When Cr6Rh5Pt (space group Immm) is calculated with r2SCAN meta-GGA, the average QTAIM atomic volume of Cr is 10.4 Å^3, the average QTAIM atomic volume of Rh is 16.7 Å^3 and the average QTAIM atomic volume of Pt is 18.9 Å^3. When ZrTa<sub>2</sub>Nb<sub>6</sub> (space group C2/m) is calculated with r2SCAN meta-GGA, the average QTAIM atomic volume of Zr is 15.6 Å^3, the average QTAIM atomic volume of Ta is 20.2 Å^3 and the average QTAIM atomic volume of Nb is 18.4 Å^3. We ran r2SCAN meta-GGA on Pt<sub>6</sub>CuAl<sub>5</sub> (space group Immm) and found that its average QTAIM atomic volume of Pt is 22.3 Å^3, its average QTAIM atomic volume of Cu is 11.5 Å^3 and its average QTAIM atomic volume of Al is 5.0 Å^3. When Ca<sub>5</sub>(AsO<sub>4</sub>)<sub>3</sub>(O<sub>2</sub>) (space group P6<sub>3</sub>/m) is calculated with r2SCAN meta-GGA, the average QTAIM atomic volume of Ca is 12.1 Å^3, the average QTAIM atomic volume of As is 7.7 Å^3 and the average QTAIM atomic volume of O is 14.7 Å^3. We ran r2SCAN meta-GGA on VIrSi (space group P-6m2) and found that its average QTAIM atomic volume of V is 9.5 Å^3, its average QTAIM atomic volume of Ir is 19.7 Å^3 and its average QTAIM atomic volume of Si is 11.6 Å^3. We ran r2SCAN meta-GGA on dicalcium ruthenate (space group I4/mmm) and found that its average QTAIM atomic volume of Ca is 12.2 Å^3, its average QTAIM atomic volume of Ru is 9.9 Å^3 and its average QTAIM atomic volume of O is 13.5 Å^3. When Bi2ZnSrK2 (space group Pmc21) is calculated with r2SCAN+rVV10, the average QTAIM atomic volume of K is 24.0 Å^3, the average QTAIM atomic volume of Sr is 21.5 Å^3, the average QTAIM atomic volume of Zn is 22.8 Å^3 and the average QTAIM atomic volume of Bi is 54.0 Å^3. When NaCaB<sub>5</sub>O<sub>9</sub> (space group P2<sub>1</sub>/c) is calculated with r2SCAN meta-GGA, the average QTAIM atomic volume of Na is 8.4 Å^3, the average QTAIM atomic volume of Ca is 12.7 Å^3, the average QTAIM atomic volume of B is 1.4 Å^3 and the average QTAIM atomic volume of O is 15.1 Å^3.